tetragonal TlHF2 in I4/mcm, no. 140, (100) face, 5.9 Å film | r2SCAN | surface energy per unit area: 0.17 J m⁻²
CuIrS2 in R-3m, (11-20) surface, 10.7 Å film | PET-OMat-S (machine-learned potential) | surface energy per unit area: 0.89 J m⁻²
tetragonal SnPtRhSc in I-4m2, no. 119, (100) face, 4.2 Å film | LDA (remark: doubtful: it includes the strain energy of another functional's geometry) | surface energy per unit area: 1.56 J m⁻²
cubic ReTl2Cl6 in Fm-3m, no. 225, (111) face, 11.2 Å film | r2SCAN (remark: not the ground state) | surface energy per unit area: 0.08 J m⁻²
monoclinic ZnTlLiSe2 in C2/m, no. 12, (010) face, 8.3 Å film | r²SCAN+SOC (remark: doubtful: it includes the strain energy of another functional's geometry) | surface energy per unit area: 0.34 J m⁻²
orthorhombic ordered Ga0.5In0.5As in Pmc2_1, no. 26, (110) face, 3.6 Å film | PET-OMat-S (machine-learned potential) | surface energy per unit area: 0.36 J m⁻²
Ba4PdCuZn2 in P-6m2, (11-20) surface, 8.9 Å film | HSE06 (remark: doubtful: it includes the strain energy of another functional's geometry) | surface energy per unit area: 0.45 J m⁻²
Ba2PtAl2 in R-3m, (11-20) surface, 8.6 Å film | r2SCAN (remark: doubtful: it includes the strain energy of another functional's geometry) | surface energy per unit area: 0.66 J m⁻²